With r2SCAN meta-GGA, we obtain for ordered Si<sub>0.5</sub>Sn<sub>0.5</sub> [P-6m2] (+1.6% biaxial strain in the (0001) plane) a cell volume per atom of 27.9 Å^3/atom.

With DFT (PBEsol), we obtain for WMoSi4 [P4/mmm] a cell volume per atom of 13.3 Å^3/atom.

In the lab, CdS (P63mc) shows a Young's modulus of 45 GPa. In the lab, CdS (hexagonal, P63mc) shows a shear modulus of 15 GPa (293 K, polycrystal average from single-crystal data). Calculations on zinc-blende CdS [F-43m] with DFT (PBEsol) yield a shear modulus (VRH average) of 17.68 GPa, a Young's modulus (Voigt–Reuss–Hill average) of 48.42 GPa, a stiffness matrix element C11 of 74.73 GPa, a stiffness matrix element C12 of 55.50 GPa and a stiffness matrix element C44 of 26.56 GPa.

With DFT (PBEsol), we obtain for CaNi<sub>2</sub>GaSi [I4mm] a stiffness matrix element C33 of 145.6 GPa, a stiffness matrix element C44 of 52.01 GPa, a free-carrier plasma energy averaged over all directions of 5.272 eV, an ab-plane unscreened plasma frequency of 5.403 eV, an intraband plasma energy for polarisation parallel to the c axis of 5.001 eV and a direction-averaged resistivity scaling figure of merit (ρ<sub>0λ</sub>) of 9.613 10⁻¹⁶ Ω m².

Calculations on TiCoSi [P6<sub>3</sub>mc] with HSE06 hybrid DFT yield a DOS near E<sub>F</sub> (about ±0.2 eV) of 0.508 states/eV per atom, a shear modulus (VRH average) of 94.76 GPa, a Young's modulus (Voigt–Reuss–Hill average) of 244.3 GPa, a stiffness matrix element C11 of 360.7 GPa, a stiffness matrix element C12 of 154.6 GPa and a stiffness matrix element C13 of 119.0 GPa.

Calculations on ScCo3B2 [P6/mmm] (+2% uniaxial strain along [11-20]) with r2SCAN+rVV10 yield a DOS near E<sub>F</sub> (about ±0.2 eV) of 0.506 states/eV per atom, a strain energy of 3.694 meV atom⁻¹ and a uniaxial tensile stress (negative in compression) of 5.889 GPa.

With PET-OMAD-S (machine-learned potential), we obtain for MgSnPSb [I2<sub>1</sub>2<sub>1</sub>2<sub>1</sub>] a shear modulus (VRH average) of 18.02 GPa, a Young's modulus (Voigt–Reuss–Hill average) of 47.60 GPa, a Poisson's ratio (Hill) of 0.321, a polycrystalline longitudinal elastic wave velocity v<sub>l</sub> of 4.014 km s⁻¹, an isotropic aggregate V<sub>S</sub> of 2.062 km s⁻¹ and a θ<sub>D</sub>^el of 223.9 K.

Calculations on GaAl<sub>5</sub>N<sub>6</sub> [P3m1] (-3% uniaxial strain along [0001]) with r2SCAN meta-GGA yield a lowest ω<sub>opt</sub>(Γ) (< 0 if imaginary) of 100.5 cm-1, an average lattice thermal conductivity at room temperature of 148.3 W m-1 K-1, a phonon thermal conductivity perpendicular to the c-axis at room temperature of 189.5 W m-1 K-1 and an isotropic average of the lattice thermal conductivity tensor at room temperature in the absence of isotopic disorder of 153.7 W m-1 K-1.

Calculations on Sr<sub>3</sub>GeO [Pm-3m] (on the lattice of Ca3GeO) with SOGGA (remark: without LO-TO splitting) yield a highest phonon wavenumber at q = 0 (without LO–TO splitting) of 417 cm-1.

Calculations on YSc<sub>2</sub>S<sub>3</sub> [P-3m1] with TM yield a ΔE<sub>f</sub> of -2.05 eV per atom.

Calculations on Ba2ZrPbO6 [I4/m] with HSE06 hybrid DFT yield a computed minimum direct band gap of 3.745 eV.

Calculations on BaPt3O6 [Cmmm] with DFT (PBEsol) yield a θ<sub>D</sub>^el of 315.7 K.

With r2SCAN+SOC, we obtain for ZnGa<sub>4</sub>P<sub>4</sub>S [R3m] a cell volume per atom of 20.2 Å^3/atom.

Calculations on Sr<sub>2</sub>Au<sub>2</sub>ZnSi<sub>5</sub> [Amm2] with r2SCAN meta-GGA yield a cell volume per atom of 19.7 Å^3/atom.

Calculations on Ga<sub>2</sub>BN<sub>2</sub>P [Imm2] with DFT (PBEsol) yield a computed energy gap of 1.19 eV.

Calculations on SiGe<sub>4</sub>C [P3m1] (+1.5% uniaxial strain along [1-100]) with LDA+SOC yield a DOS near E<sub>F</sub> (about ±0.2 eV) of 0.086 states/eV per atom.

Calculations on Sr<sub>2</sub>YAgSe<sub>4</sub> [P2/m] with r2SCAN+SOC yield a computed minimum direct band gap of 1.583 eV.

With HSE06 hybrid DFT, we obtain for GaBP2 [P3m1] (+1.6% biaxial strain in the (10-10) plane) a computed minimum direct band gap of 1.740 eV.

With HSE06 hybrid DFT, we obtain for SrAg<sub>2</sub>PtGe [I4mm] a ΔE<sub>f</sub> of -0.39 eV per atom.

With GW (G0W0@r2SCAN), we obtain for Li3BiS4 [I-42m] a computed minimum direct band gap of 2.620 eV.

With r2SCAN meta-GGA, we obtain for CsRb2Au3Sb2 [R-3m] (on the lattice of CsRb2Au3As2) (remark: without LO-TO splitting) a highest phonon wavenumber at q = 0 (without LO–TO splitting) of 201 cm-1.

With PET-OMAD-S (machine-learned potential), we obtain for TiVC [Pmn2<sub>1</sub>] a ΔE<sub>f</sub> of -0.63 eV per atom.

Calculations on HfTiNbN<sub>3</sub> [I4mm] with HSE06 hybrid DFT yield a DOS near E<sub>F</sub> (about ±0.2 eV) of 0.250 states/eV per atom, a shear modulus (VRH average) of 165.2 GPa, a Young's modulus (Voigt–Reuss–Hill average) of 417.6 GPa, a stiffness matrix element C11 of 571.6 GPa, a stiffness matrix element C12 of 245.6 GPa and a stiffness matrix element C13 of 118.8 GPa.

With HSE06 hybrid DFT, we obtain for Ca2Na2SeTeF2 [P4mm] a stiffness matrix element C13 of 29.56 GPa, a stiffness matrix element C33 of 74.68 GPa, a stiffness matrix element C44 of 11.29 GPa, a Poisson's ratio (Hill) of 0.329, a polycrystalline longitudinal elastic wave velocity v<sub>l</sub> of 4.263 km s⁻¹ and an isotropic aggregate V<sub>S</sub> of 2.154 km s⁻¹.